the reaction cyclo[CCCHCHCH]* → CCHCHCHC* on Si-terminated NiSi2(111) was studied in r2SCAN+rVV10//rev-vdW-DF2 (remark: the same calculation in rev-vdW-DF2 missed its lab check), where its barrier height from the adsorbed reactant to the transition state equals 2.93 eV. Within HISS, Hf_i in monoclinic hafnium(IV) oxide (P2_1/c) (net magnetization 1 μB (q = +3), 0 μB (q = +2)) (remark: such barriers missed their lab check, and real ones can be far lower) is found to have a classical barrier to electron trapping by the defect in charge state +3, from configuration-coordinate curves of 0.58 eV and a Marcus-theory energy barrier to electron capture, initial charge +3 of 0.30 eV. An O atom (bonded to 2 In, 1 Ga and 1 Zn; 3.69 Å from the defect) at interstitial H (charge -1; as a hydroxyl; nearest metals Zn at 2.4 Å, Ga at 2.7 Å, In at 2.8 Å, In at 2.9 Å and Zn at 3.3 Å) in amorphous InGaZnO4 was studied in LAK on r2SCAN geometries (remark: such values missed their lab check; a learned potential made the glass; metals trap two of the electrons, and in HSE06 such forms are almost never as stable as charge +1; includes a lasting rearrangement of the glass), where its C_Q (e²qQ/h) of ¹⁷O equals -3.46 MHz. ZrRe2 (P63/mmc) (r2SCAN structure) was studied in HSE06 + Boltzmann transport with a constant mean free path (remark: the same calculation in r2SCAN missed its lab check), where its Hall carrier density at 295 K from the absolute value of the average Hall coefficient equals 9.91 ×10²² cm⁻³ and its Hall mobility μH at 295 K per nanometer of mean free path equals 0.524 cm² V⁻¹ s⁻¹. La-doped wurtzite ZnO with La on 12.5% of cation sites and charge-compensating vacancies on 6.25% of cation sites (fully relaxed, single Zn39La6O48 SQS) was studied in PBEsol (remark: not checked against measurements), where its vL along c at constant D equals 5.51 km s⁻¹. the reaction CH3CCH* → CH3CC* + H* on Mo(110) was studied in optB88-vdW//rev-vdW-DF2 (remark: not checked against measurements), where its reaction energy E_rxn, non-interacting separate adsorbates equals -0.03 eV. Bis(ethylcyclopentadienyl)ruthenium adsorbed on a full inhibitor layer of bis(dimethylamino)dimethylsilane (bound by SiMe2(NMe2)2 + 2 H* → SiC4H13N* + C2H7N; 2.0 per nm²) on amorphous WO3, OH coverage 4.1 nm⁻² (native WOx model) (in-plane cell area 1.46 nm²) was studied in ωB97M-V//r2SCAN+rVV10 (remark: not checked against measurements; one patch of a glass that a learned potential made), where its molecular ΔE_ads (negative for binding) equals -0.96 eV. Within HSE06, Al on Zr's site in monoclinic ZrO2 (P21/c) (net spin 2 μB at charge +1 and 1 μB at charge 0) (remark: the same atoms are lower as another defect; such energies were too low in their lab check) is found to have an Eem^vert (e⁻ capture, initial q = +1) of 3.54 eV. the aqueous cleavage of the Si-O bond of Si(OH)3-OCH3 (a cluster model of deposited SiO2) by acid hydrolysis with H3O⁺ (3 further explicit waters, etchant at 1 mol/L, associative path) was studied in DLPNO-CCSD(T)/CBS//B3LYP-D4 plus ωB97M-V/SMD solvation (remark: this method missed its lab check; the change with temperature is unreliable; probably too high, as the hydronium must stay beside the bond), where its log10 k (Eyring, per bond, k in s⁻¹, 80 °C, 1 M etchant) equals 0.6 and its log10 k (Eyring, per bond, k in s⁻¹, 160 °C, 1 M etchant) equals 0.9. Within HSE06-D3(BJ)//r2SCAN+rVV10, the etch step (*Si)2(*SiH)SiH + I(g) → (*Si)2(*SiH)Si• + HI(g) (I• taking H) on dimerized Si(100)-(2×1) with one terminal Si-H bond per dimer atom (A_cell = 1.18 nm²) (remark: this method missed its lab check on barriers; a lower path may exist; its electronic state is in doubt; semilocal DFT tends to lower or remove radicals' barriers; the products lie above the transition state; the saddle covers only part of the step; without the halogen atom's spin-orbit coupling) is found to have an E(TS) − E(separated reactants) of -0.55 eV. Within transition-state theory on HSE06-D3(BJ)//r2SCAN+rVV10, the reaction O-H* + Ru(EtCp)(dmpd) → O-Ru(EtCp)* + Hdmpd (Ru(EtCp)(dmpd) = (2,4-dimethylpentadienyl)(ethylcyclopentadienyl)ruthenium) at a full inhibitor layer of bis(dimethylamino)dimethylsilane (bound by SiMe2(NMe2)2 + H* → SiC4H12N* + C2H7N; 0.7 per nm²) on methylated amorphous SiO2 as a model for SiOCH, with 2.8 Si–CH3 nm⁻² and 1.4 OH nm⁻² (supercell area 1.45 nm², p_gas = 10 Pa) (remark: not checked against measurements; from a constrained structure, not a true saddle; one patch of a glass that a learned potential made; the slab may have a lower form; the top may be a constrained point on the way into the layer; with estimated vibrations) is found to have a log10(net TOF / s⁻¹) at 150 °C, without competing reactions of -16.5, a log10(net TOF / s⁻¹) at 250 °C, without competing reactions of -13.1 and a log10(net TOF / s⁻¹) at 350 °C, without competing reactions of -11.1. electron-impact dissociative attachment of CFI2 gas forming CI2 and F⁻ was studied in r2SCAN-D4//ωB97X-D3(BJ) (remark: not checked against measurements), where its 0 K thermochemical threshold energy equals 1.17 eV. an isolated Ru⁰–Sb⁰ atom pair (CM-frame energies, classical scattering off the repulsive wall of the lowest electronic state found) was studied in scalar-relativistic ωB97M-V (remark: not checked against measurements), where its transport cross section at 100 eV equals 5.35 Å², its transport cross section at 300 eV equals 3.45 Å², its transport cross section at 1000 eV equals 1.92 Å² and its transport cross section at 3000 eV equals 1.05 Å². palladosilicide (dipalladium silicide) ((11-20) single crystal, transport along [0001], fully diffuse surface scattering (p = 0)) was studied in r2SCAN + a Boltzmann size-effect model (remark: not checked against measurements; its bulk resistivity comes from a calculation that missed its lab check; the phonons aren't converged), where its resistivity of a 5 nm wide square wire at 295 K equals 44.0 μΩ-cm, its resistivity of a 10 nm wide square wire at 295 K equals 31.2 μΩ-cm and its resistivity of a 20 nm wide square wire at 295 K equals 24.5 μΩ-cm. Within r2SCAN, F interstitial in amorphous In-Ga-Zn-O (In:Ga:Zn = 2:2:1) (site where it relaxes to a fluoride ion in the -1 charge state, d(F–Zn) = 1.99 Å, d(F–In) = 2.20, 2.41 Å, EF = EC, μ_F = ½E(F2)) (remark: a learned potential made the glass; not checked against measurements; one site in one model) is found to have a defect formation energy E^f[X^q] for q = -1 of -2.78 eV. the transition state of the gas-phase addition MoO2F2 + HCl → MoO(OH)ClF2 (singlet path) was studied in ωB97X-D3(BJ), where its imaginary frequency magnitude equals 987 1/cm and its Hirshfeld partial charge summed over the first reactant's atoms equals 0.15 e.